Calculated properties

We ran B3LYP-D4/C-PCM with no outer waters on [Ga(C$_{6}$H$_{4}$O$_{2}$)(OH)(H$_{2}$O)$_{3}$]⁰(aq) (octahedral, singlet, ligand bound by 2 phenolic O; ligand, in any protonation state: catecholate) and found that its bond length from Ga to the ligand's phenolic O is 1.932 Å, its Ga–OH bond length is 1.863 Å, its min. Ga–water bond length is 2.145 Å and its Ga–H2O bond length (max) is 2.153 Å.